DFT results

L12 Fe$_3$Pt(111) surface in #221, 4.2 Å film
functional: DFT (PBE)
magnetization M: 2.32 μ_B/atom

orthorhombic ordered Mg$_{0.75}$Zn$_{0.25}$O in #38
functional: PW91
cell volume per atom: 12.9 Å³/atom